DFT results

According to DFT (PBEsol), MgGe2HgTe4 [P2/m] has a lowest optical phonon frequency at Γ (imaginary shown as negative) of 32.50 cm-1.